Simulation summary

Q: What does PBEsol ΔSCF on r2SCAN+rVV10 geometries give for an O atom (bonded to H and C; accepting an H bond from O, donating an H bond to O) of intact adsorbed acetylacetone (enol) on dried amorphous SiO2 surface with strained, exposed Si and a free OH density of 1.4 nm⁻² (0.69 nm⁻² coverage) (remark: its lab check passed, but had no case like this; one small patch, and a learned potential made the glass; the surface is metastable, as it has a lower form; at best metastable, as a reacted form is lower)?
A: The core-level O 1s binding energy (from the vacuum level of the adsorbate-free surface, calibrated to one measured line) is 539.55 eV and the core-level O 1s binding-energy shift (relative to the substrate's own line) is 1.38 eV.